1. Bi2Sb4Se4Te5 (space group Cm), sheet, 1 layer: r²SCAN (remark: doubtful: it includes the strain energy of another functional's geometry) heat of formation -0.22 eV atom⁻¹